[r²SCAN+rVV10] FeN5NiTh3 [No. 12], (11-2) surface: surface energy = 1.6 J m⁻²
[the study of a defect (r²SCAN, against HSE06's band edges, with one trapped carrier's self-interaction removed)] ordered MgSe0.5S0.5 [No. 59], Li_Mg center: defect formation enthalpy at mid-gap EF under the growth conditions most favourable to the defect = -0.74 eV
[DFT-r2SCAN] Mn7Fe5Ge6 [Amm2]: rigidity modulus = 59 GPa, elastic modulus (E) = 156 GPa
[DFT-r2SCAN] CoFeN2 [I-42d]: bulk modulus B0 = 146 GPa